According to LAK ΔSCF on r2SCAN geometries, a Zn atom (neighbours O at 1.92, 1.95, 1.95 and 2.20 Å; nearest metal Zn at 2.83 Å) in low-density amorphous InGaZnO4 (5.24 g/cm³) (melt-quench model no. 8, without defects) (remark: not checked against measurements; a learned potential made the glass) has a zinc 2p core-level binding energy minus its mean value in the film without defects of -0.12 eV.
According to transition-state theory on r2SCAN+rVV10, one Cl2 molecule in amorphous SiO2 network (closest guest–host pair Cl···O at 2.78 Å, in one cell's bottleneck, bounded by a ring of 8 Si plus 8 O and centred 2.08 Å from the nearest atom of the glass without the guest) (remark: not checked against measurements; a learned potential made the glass; may hold only below about 10^2 Pa; uncertain by an order of magnitude or more; a real film may be far more permeable) has a log10 P at 25 °C for that cell (dilute-gas permeability P in mol/(m·s·Pa)) of -37.2.
According to optB88-vdW//r2SCAN+rVV10, tricarbonyl(trimethylenemethane)ruthenium adsorbed on a full inhibitor layer of pivalic acid (bound by tBuCOOH → C5H9O2* + ½ H2; 3.8 per nm²), less one molecule per cell, on bare ruthenium(0001) (cell footprint 1.57 nm²) (remark: not checked against measurements; it binds more strongly between the inhibitors) has an adsorption energy for molecular (undissociated) adsorption, negative if favourable of -0.70 eV.
At the transition-state theory on ωB97M-V//r2SCAN+rVV10 level, the reaction O-H* + SiMe2(nBu)(NMe2) → O-SiMe2(nBu)* + HNMe2 (SiMe2(nBu)(NMe2) = butyl(dimethylamino)dimethylsilane) on amorphous HfO2 with 6.7 OH/nm² (1.19 nm² surface unit cell, gas-phase pressure of 10 Pa) (remark: not checked against measurements; one patch of a glass that a learned potential made) shows an Arrhenius activation energy for desorption of the gaseous product at 250 °C of 0.74 eV and a log10 k_des (k_des in s⁻¹) for the gaseous product at 250 °C of 9.4.